DFT results

r²SCAN+U gives V3Mn2Ca3O12 [Ia-3d] a logarithmic derivative of the magnetic moment with respect to volume of 0.00 and a bulk modulus B of 115 GPa. DFT-r2SCAN gives Ni2PtSi [Fmmm] a mean Bader charge on nickel atoms of 0.03 e, a mean Bader charge on platinum atoms of -0.99 e and a mean Bader charge on silicon atoms of 0.93 e. r²SCAN+U+rVV10 predicts that CrNa3K3Br8 [C2/m] has a magnetic moment on the chromium atom of 3.62 Bohr magnetons. r²SCAN+U+rVV10 predicts that VNpTlCl6 [P-31c] has a distance to the convex hull of 83 meV/atom, a ρ of 4.33 g cm⁻³ and a ΔEf with SOC of -1.768 eV atom⁻¹. r²SCAN shifted to the HSE06 gap predicts that PuLi7O6 [R3] has a refractive index perpendicular to the c axis at 589 nm of 1.84 and a c-axis refractive index at 589 nm of 1.91. DFT-r2SCAN predicts that AgPd3Y4 [Pmm2] has a mean Bader charge on yttrium atoms of 1.64 e, a mean Bader charge on palladium atoms of -1.70 e and a mean Bader charge on silver atoms of -1.44 e. r²SCAN+rVV10 predicts that Bi12Pd4Ba [Im-3] has a mean Bader charge on barium atoms of 1.26 e, a mean Bader charge on palladium atoms of -0.55 e and a mean Bader charge on bismuth atoms of 0.08 e. r²SCAN+rVV10 predicts that C4H6CuN3 [I-42d] has a rate of change of the band gap with pressure of -109 meV/GPa, a calculated dE_g/d ln V of 2.84 eV, a calculated logarithmic volume derivative of the minimum direct bandgap of 2.02 eV and a bulk modulus B of 26.1 GPa.